Computed values

| formula | case | theory | remark | quadrupole coupling C_Q of ¹⁷O [MHz] |
|---|---|---|---|---|
| InGaZnO4 (amorphous, low density, 4.75 g/cm³) | O atom (bonded to 2 In and 1 Ga; 2.73 Å from the defect) at an O vacancy holding two H (charge 0; as two H on metals; the missing O was bonded to 2 In and 1 Ga; nearest metals Ga at 1.7 Å, In at 2.0 Å, In at 2.4 Å, Ga at 3.3 Å and Zn at 3.8 Å) | HSE06 on r2SCAN geometries | such values missed their lab check; a learned potential made the glass | 5.79 |